Simulation summary

We ran optB88-vdW on VAu5 (space group #10) ((001) plane strained biaxially by +1.5%, remaining dimensions unchanged) and found that its magnetic moment is 0.0 μB per atom.
When WMoSi2 (space group P21/m) is calculated with PBEsol, the bulk modulus is 241 GPa.